Calculated properties

scission of surface-bound CH₃N(CH₃)CH₂CN(CH₃)CH₃ into surface-bound CH₃N(CH₃)CCH₂ and N(CH₃)₂ on the Al/Ni termination of NiAl(110) was studied in r²SCAN+rVV10//rev-vdW-DF2 (remark: not checked against measurements), where its reaction energy (each species adsorbed separately) equals -0.15 eV.